{"compound": "α-cristobalite SiO₂(101) surface with 4.9 single silanol groups per nm²", "system": "Cl atom (in BCl3HHfO2; bonded to Hf; one of 3 alike) of the adsorbed product of the step B-O-H* + HfCl4 → B-O-HfCl3* + HCl (earlier: BCl3 binds at O-H and loses Cl as HCl, then H2O replaces the grafted group's Cl with OH, releasing HCl (twice)), surface coverage 0.61 nm⁻²", "method": "PBEsol ΔSCF on r²SCAN+rVV10 geometries", "remark": "its lab check passed, but had no case like this; the product may have lower forms", "binding energy E_b of the chlorine 2p3/2 level with respect to the vacuum level of the surface without adsorbates (calibrated to one measured line) [eV]": 204.46}
{"compound": "amorphous InGaZnO₄", "system": "H atom (neighbours In at 1.92 Å (which has 5 O), In at 1.98 Å (5 O); nearest O at 2.56 and 2.62 Å) at an O vacancy holding one H (charge +1; as H on metal; the missing O was bonded to 3 In and 1 Ga; nearest metals In at 2.2 Å, Ga at 2.3 Å, In at 2.3 Å, In at 2.7 Å and Ga at 3.6 Å)", "method": "LAK on r²SCAN geometries", "remark": "such values missed their lab check, which had only other elements; a learned potential made the glass", "²H QCC (C_Q) [MHz]": 0.055, "quadrupolar asymmetry parameter η_Q": 0.24}
{"compound": "monolayer of WS₂ atop a polar Al₂Se₃ monolayer isostructural with α-In₂Se₃", "system": "cells: 2×2 on √3×√3, twist: 30°, polar layer: strained to match, dipole away from WS₂, sixfold side at the interface", "method": "optB86b-vdW", "remark": "not checked against measurements", "valence band offset (WS₂ VBM minus polar-layer VBM) [eV]": 0.494, "top of the WS₂ valence band referred to the vacuum level under the polar layer [eV]": -4.032, "conduction band edge difference (WS₂ minus polar layer) [eV]": 0.933, "WS₂ CB edge vs. vacuum below the polar layer [eV]": -2.136}
{"compound": "anatase polymorph of TiO₂", "system": "epitaxial (001) film, +3% in-plane biaxial strain, P41212 symmetry", "method": "HSE06 on r²SCAN+rVV10 geometries", "remark": "not checked against measurements", "computed E_g [eV]": 3.57}
{"compound": "amorphous In-Ga-Zn oxide (In:Ga:Zn = 5:1:6)", "system": "O atom (bonded to 2 In and 2 Zn; 3.16 Å from the defect) at an O vacancy (charge 0; the missing O was bonded to 3 In and 1 Zn; nearest metals In at 1.5 Å, Zn at 1.8 Å, In at 2.3 Å, In at 2.9 Å and Zn at 3.3 Å)", "method": "LAK on r²SCAN geometries", "remark": "such values missed their lab check; a learned potential made the glass", "NQCC C_Q for ¹⁷O [MHz]": -2.65}
{"compound": "freestanding (001)-oriented tetragonal HfO₂ (P42/nmc) thin film with a thickness of 6 cation layers", "system": "indexed with a = 3.6 Å, b = 3.6 Å, c = 5.2 Å, coverage of 3 H₂O per 25 Å² on each surface", "method": "r²SCAN+rVV10", "remark": "not checked against measurements; the film left that phase as it relaxed, and what it became depends on the search; some molecules are loosely bound and turn easily; sensitive to the arrangement of H; the k-mesh can miss a band edge", "ionization energy of the surface with the higher vacuum level [eV]": 6.98, "E_vac − E_VBM at the surface with the lower E_vac [eV]": 6.94, "electron affinity E_ea of the termination with the higher vacuum energy [eV]": 2.09, "E_EA on the low-vacuum-level side of the slab [eV]": 2.05, "computed E_g (counting any surface states) [eV]": 4.89}
{"compound": "a shorted capacitor of polar (Pca21) Hf0.5Zr0.5O2 (001) between W(110) electrodes", "system": "8 cation planes thick, ordered alloy, bcc W strained to fit the film, abrupt single-domain model, polarization counted from cubic fluorite, with 1/2 O removed and 1/2 F added for each outermost cation at its top interface", "method": "r²SCAN+rVV10", "remark": "not checked against measurements", "difference in average electron barrier height of the two interfaces (polarization up minus down) [eV]": 0.06, "areal energy difference ΔE/A (polarised up minus polarised down) [J/m²]": -0.13, "top-electrode voltage at which both polarization states are equally stable (to first order) [V]": 0.11}
{"compound": "initially bare Cu(111), after adsorbing 18.2 Cl per nm²", "system": "removal of one surface atom as Cu(g), 0.66 nm² cell", "method": "rev-vdW-DF2//r²SCAN+rVV10", "remark": "not checked against measurements; a rebuilt layer, which a real surface needn't reach; an upper bound; r2SCAN+rVV10's magnetism here may be an artefact", "lowest removal energy found among the sites, with any ligands supplied by the surface [eV]": 3.57}
{"compound": "the aqueous equilibrium [Cu(C2H7O7P2)(H2O)4]⁺ ⇌ [Cu(C2H6O7P2)(H2O)3] + H2O + H⁺", "system": "ligand, in any protonation state: 1-hydroxyethane-1,1-diphosphonate", "method": "ωB97M-V/C-PCM//B3LYP-D4 with no outer waters and a literature proton hydration energy", "remark": "the same calculation in ωB97M-V/SMD missed its lab check", "pKa value at 25 °C": -5.5}
{"compound": "transfer of SiCl from adsorbed cyclo[CH(SiCl)CHCHCHCH] to the Si-terminated (112) face of tetragonal MoSi₂ to leave adsorbed Cp", "method": "RPBE//rev-vdW-DF2", "remark": "not checked against measurements; the surface itself rearranges", "reaction energy with each species adsorbed separately [eV]": 0.14}
{"compound": "IrAl", "space_group": "Pm3̄m", "system": "P at a vacancy trap on the Ir sublattice", "method": "PBEsol on rescaled r²SCAN geometries", "remark": "not checked against measurements; the real crystal is probably full of vacancies, unlike this ideal one; the small cell strains the interstitial, raising its energy", "log₁₀ c_v for 50% P trapping at 100 °C (c_v in vacancies per host atom)": -54.8, "log₁₀ c_v for 50% P trapping at 400 °C (c_v in vacancies per host atom)": -30.4, "log₁₀ c_v for 50% P trapping at 800 °C (c_v in vacancies per host atom)": -19.2}
{"compound": "gas-phase reaction RuCp2 + SiCl(OSiH3)3 → RuCpCl + Si(OSiH3)3(cyclo[CHCHCHCHCH])", "system": "second reactant: a molecular model of a chloride; surface modeled: silica", "method": "PW6B95-D3(BJ)//ωB97X-D3(BJ)", "remark": "not checked against measurements; the saddle lies below the separated products", "ΔH‡ (298 K, singlet path, vs. separated reactants) [kJ/mol]": 205.8}
{"compound": "As in place of one Si atom 0.7 Å below the Si/Ti-terminated TiSi(210) surface", "system": "axes b < c < a", "method": "BEEF-vdW on rescaled rev-vdW-DF2 geometries", "remark": "the same calculation in rev-vdW-DF2 missed its lab check on pure metals", "ΔE_sub (As from AsH₃(g) − 3/2 H₂(g), Si to Si(s)) [eV]": -0.93, "seg. energy (ref. like site at depth 5.0 Å, negative favors this site) [eV]": -0.62}
{"compound": "the reaction Ta(CH3)3Cl* + AlH3Cl* → TaH(CH3)3Cl* + AlH2Cl* on Al-terminated Al3Ta(110)", "method": "r²SCAN+rVV10//rev-vdW-DF2", "remark": "this method puts whole depositions too far uphill", "reaction energy with each species adsorbed separately [eV]": -0.17}
{"compound": "reaction Ni(acac)* → Ni* + acac* on Si-terminated NiSi2(111)", "system": "acac: acetylacetonate", "method": "optB88-vdW//rev-vdW-DF2", "remark": "the same calculation in rev-vdW-DF2 missed its lab check; the barrier may be far too high, as the path may not begin at the reactant's lowest pose; an earlier saddle may be higher", "transition-state energy relative to the adsorbed reactant [eV]": 0.72}
{"compound": "stage-1 RbC₈", "system": "structure optimized with r2SCAN, axes chosen so that c > b > a", "method": "r²SCAN with spin–orbit coupling", "mean Fermi velocity v_F [×10⁵ m/s]": 7.08}
{"compound": "Ta", "space_group": "Im3̄m", "system": "[11̄1] step on the (110) surface, obtained from the unreconstructed stepped (5 4 1̄) surface with single-layer steps and 12.1 Å terraces", "method": "RPBE on rescaled PBEsol geometries", "remark": "such dipoles came out smaller than the few measured ones", "step dipole moment per repeat unit (positive when it reduces the work function) [D]": 0.362}
{"compound": "NH₃-mediated Si–O bond hydrolysis in Si(OH)₂F–OSi(OH)₃ (SiO₂ cluster model) in water", "system": "explicit solvation by 3 further H2O, 1 mol dm⁻³ etchant, by an associative mechanism", "method": "LC-ωPBE-D3(BJ)/SMD//B3LYP-D4", "remark": "this method missed its lab check", "ΔG of the product complex vs. separated reactants (25 °C) [kJ/mol]": 17.7}
{"compound": "Ru(0001), with a quarter layer of O in hcp hollows (2×2)", "system": "Ge atom (in GeH3; bonded to 3 H, and to 3 Ru of the surface) of reacted GeH4 (split into GeH3 (on Ru) and H (on Ru)), coverage 0.99 per nm²", "method": "PBEsol ΔSCF on r²SCAN+rVV10 geometries", "remark": "its lab check passed, but had no case like this; a 3p hole stands in for the 3d one; other products may be lower", "Ge 3d5/2 XPS peak position on a Fermi-referenced binding-energy scale calibrated with one measured line [eV]": 29.26}
{"compound": "first transition state in the aqueous cleavage of the Si-H bond of Si(SiH3)2F-H (a cluster model of silicon) by OH⁻", "system": "3 further explicit waters, etchant at 1 mol/L, associative path; at this point: Si-O forms and 2 H transfers", "method": "B3LYP-D4/C-PCM", "silicon–hydrogen separation along the bond to the leaving group [Å]": 1.480, "absolute value of the imaginary frequency [cm^-1]": 665, "length of the forming Si–O bond [Å]": 2.507, "forming bond–leaving group bond angle [degrees]": 75}
{"compound": "gas-phase conversion of BBr₃ to BBr₂SiH₃ via silylation by SiH₄ with release of HBr", "method": "transition-state theory with Eckart tunneling on PW6B95-D3(BJ)//ωB97X-D3(BJ)", "remark": "not checked against measurements", "log₁₀ of the second-order rate constant (cm³ molecule⁻¹ s⁻¹) in the infinite-pressure limit at 100 °C": -33.2, "log₁₀ of the second-order rate constant (cm³ molecule⁻¹ s⁻¹) in the infinite-pressure limit at 200 °C": -28.8, "log₁₀ of the second-order rate constant (cm³ molecule⁻¹ s⁻¹) in the infinite-pressure limit at 300 °C": -25.9, "log₁₀ of the second-order rate constant (cm³ molecule⁻¹ s⁻¹) in the infinite-pressure limit at 400 °C": -23.9}
{"compound": "monoclinic HfO₂(001) film with TaN(001) top and bottom electrodes", "system": "N atom (bonded to 5 Ta at 2.17 to 2.38 Å; in the electrode's outer plane) in a stack", "method": "LAK ΔSCF on r²SCAN geometries", "remark": "atoms' shifts narrowly missed their lab check; one small model of the interface; the stack has a lower, rebuilt form", "Fermi-level-referenced N 1s binding energy (calibrated with one measured line) [eV]": 397.29, "relative N 1s binding energy (mean line inside the electrode set to zero) [eV]": -0.35}
{"compound": "wurtzite-type ZnO", "system": "(0001)-oriented film, ε = 0% (biaxial), monodomain", "method": "DFT (PBEsol)", "remark": "not checked against measurements", "e33 [C/m²]": 1.24, "e31 [C/m²]": -0.65, "e15 [C/m²]": -0.50, "e31,f [C/m²]": -1.28}
{"compound": "reaction RuF₂Cl₂(g) + e⁻ → RuFCl₂⁻(g) + F(g)", "method": "ωB97M-V//ωB97X-D3(BJ)", "remark": "not checked against measurements; a ground state's spin is unsure", "thermochemical threshold at 0 K [eV]": -0.50}